Calculated properties

Within PET-MAD-S 1.6 (machine-learned potential), ordered Mg0.5Zn0.5Se [R3m, rhombohedral] (+1.5% biaxial strain in the (0001) plane) (remark: without LO-TO splitting) is found to have a highest phonon wavenumber at q = 0 (without LO–TO splitting) of 296 cm-1. Within PBE+U, BiMnAl2O6 [R3] is found to have a ΔH_f of -2.50 eV atom⁻¹.